Computed values

We ran r2SCAN-D4//ωB97X-D3(BJ) on the gas-phase dissociative ionization e⁻ + NbF4(OtBu) → NbF3(OtBu) + F⁺ + 2 e⁻ (remark: not checked against measurements) and found that its 0 K thermochemical limit for the reaction is 23.12 eV.
When the reaction Hf(CH3)2Cp2* → Hf(cyclo[CCHCHCHCH])(CH3)2(Cp)* + H* on Hf/N-terminated HfN(100) is calculated with r2SCAN+rVV10//rev-vdW-DF2 (remark: the same calculation in rev-vdW-DF2 missed its lab check; the saddle has no imaginary mode on a rigid slab), the energy of the activated complex relative to the reactant in the gas phase is -0.87 eV.
We ran G0W0@ωB97X-D3(BJ)//ωB97X-D3(BJ) on gaseous CCl2I2 (name: dichlorodiiodomethane) (remark: not checked against measurements) and found that its ionisation energy of occupied level 11, counted from the highest, degenerate levels grouped is 22.0 eV, its ionisation energy of occupied level 12, counted from the highest, degenerate levels grouped is 23.1 eV, its ionisation energy of occupied level 13, counted from the highest, degenerate levels grouped is 25.9 eV and its ionisation energy of occupied level 14, counted from the highest, degenerate levels grouped is 28.3 eV.
We ran RPBE on r2SCAN+rVV10 geometries on a shorted capacitor of polar (Pca21) Hf0.5Zr0.5O2 (001) on Ti-ended TiN(111) and under Mo(110) (8 cation planes thick, ordered alloy, rock-salt TiN and bcc Mo strained to fit the film, abrupt single-domain model, polarization counted from cubic fluorite, polarized away from the top interface) (remark: the same calculation in HSE06 missed its lab check; the film became distorted at an interface) and found that its electron barrier Φ_e at the interface with negative bound polarization charge is 1.32 eV, its φ_Bn at the interface where P points from the film into the electrode is 0.32 eV, its hole barrier height for polarization directed away from the interface is 2.79 eV and its hole SBH at the interface on the head side of the polarization vector is 3.79 eV.